Calculated properties

TiCu3Zn4 [No. 123], point defect Ag_Cu (site 2 of 3), substituted fraction x = 1/12 | r2SCAN | lattice constant a: 3.987 Å | lattice constant c: 6.744 Å | mean distance from the doped site to its 12 nearest neighbours: 2.785 Å | change in volume per atom: 1.422 %
Al3AsSb2 [No. 8] | r2SCAN | lattice constant a: 14.74 Å | lattice constant b: 8.502 Å | lattice constant c: 12.76 Å